a-Ga2O3, one H2 molecule, energetically preferred site in one glass model, centered 2.35 Å from the nearest atom of the unperturbed network, closest approach H–Ga at 2.37 Å by r²SCAN on r²SCAN+rVV10 geometries (remark: not checked against measurements; a learned potential made the glass; bonds of the glass change; for the intact gas, which may also react with the glass) -> gas insertion energy E_ins (w.r.t. the free gas, negative for binding) 0.37 eV